Calculated properties

dried a-SiO2 with strained, exposed Si sites and 1.4 free OH/nm², reaction MoCl5 → MoCl4* + Cl* at a full inhibitor layer of aniline (bound by aniline → C6H6N* + H*; 1.4 per nm²), 1.45 nm² supercell, gas pressure 10 Pa | transition-state theory on r2SCAN+rVV10 (remark: not checked against measurements; one patch of a glass that a learned potential made; the slab has a lower form; with estimated vibrations) | Arrhenius activation energy of the reaction from the adsorbed state (400 °C) 1.55 eV | log10 of the prefactor of the reaction from the adsorbed state in s⁻¹ (400 °C) 13.2 | log10 of the rate constant of the reaction from the adsorbed state in s⁻¹ (400 °C) 1.6 | log10 of the reverse rate constant in s⁻¹ (400 °C) 3.5 | log10 of the forward rate per site in s⁻¹, ignoring the reverse reaction (400 °C) -4.1